hydroxylated (-111) surface of monoclinic HfO2 with 2.3 terminal OH/nm² and 2.3 bridging OH/nm², band of the antisymmetric deformation of CH3 bonded to N (4 modes per cell) at the reacting site after the step O-H* + SiMe2(NMe2)2 → O-SiMe2(NMe2)* + HNMe2, A_cell = 1.3 nm² | PBEsol (remark: such values missed their lab check in r2SCAN+rVV10; the product may have lower forms) | intensity-weighted harmonic frequency ΣI_iω_i/ΣI_i 1421 cm^-1